With r²SCAN+rVV10, we obtain for tetragonal Ag2Cs2S4Zr (P4_2/mcm) a nearest neighbours (Zr–S) of 2.42 Å, a nearest neighbours (Ag–S) of 2.59 Å and a nearest neighbours (Cs–S) of 3.66 Å.

Calculations on monoclinic AsLa4STe2 (P2/m) with r²SCAN+rVV10 yield an interband ε2 (0.5 eV) of 49, an interband ε2 (0.75 eV) of 21, an interband ε2 (1 eV) of 17, an interband ε2 (1.25 eV) of 6.7, an interband ε2 (1.5 eV) of 3.4 and an interband ε2 (2 eV) of 2.0.

With r²SCAN+rVV10, we obtain for trigonal FeS4Ta2 (P-3m1) a volume of 16.8 Å³/atom.

Calculations on orthorhombic NPdSc3 (Cmcm) with r²SCAN yield a nearest neighbours (Sc–N) of 2.23 Å and a nearest neighbours (Sc–Pd) of 2.80 Å.